1. trigonal Au₃Bi₃In₂Sn in P3m1, biaxial ε_∥ = +3%, (0001) plane: GGA-PBE strain perpendicular to the (0001) plane -3.884 %
2. rhombohedral HgGaSn₂O₆ in R3, biaxial ε_∥ = +1%, (0001) plane: GGA-PBEsol strain perpendicular to the (0001) plane -1.078 %
3. rhombohedral ordered PbS₀.₅Se₀.₅ in R3̄m, biaxial ε_∥ = +3%, (0001) plane: GGA-PBEsol strain perpendicular to the (0001) plane -3.322 %
4. Li4MnCo3O8 in R-3m, -2% biaxial strain in the (0001) plane: GGA-PBE strain perpendicular to the (0001) plane 1.221 %
5. rhombohedral Li₂ZrTeO₆ in R3, biaxial ε_∥ = -0.8%, (0001) plane: GGA-PBE strain perpendicular to the (0001) plane 0.576 %
6. hexagonal Cu₂BiSb in P6̄m2, biaxial ε_∥ = -1%, (0001) plane: GGA-PBE (remark: doubtful) strain perpendicular to the (0001) plane 1.096 %
7. trigonal NbTiSe₃Te in P3m1, biaxial ε_∥ = -1.5%, (0001) plane: r2SCAN+rVV10 strain perpendicular to the (0001) plane 0.695 %
8. hexagonal SnMoS₄ in P6̄m2, biaxial ε_∥ = +1.2%, (0001) plane: rev-vdW-DF2 strain perpendicular to the (0001) plane -0.593 %